First-principles data

According to HSE06 on r2SCAN geometries, an O atom (bonded to 3 In and 1 Zn; 3.03 Å from the defect) at interstitial H (charge +1; as a hydroxyl; nearest metals Zn at 2.4 Å, Zn at 2.5 Å, Zn at 2.7 Å, In at 3.1 Å and Ga at 3.4 Å) in amorphous InGaZnO4 with a low mass density of 5.53 g cm⁻³ (remark: such values missed their lab check; a learned potential made the glass; includes a lasting rearrangement of the glass; the sign means little, as η is near 1) has a ¹⁷O quadrupole coupling C_Q (eQV_zz/h) of -2.44 MHz.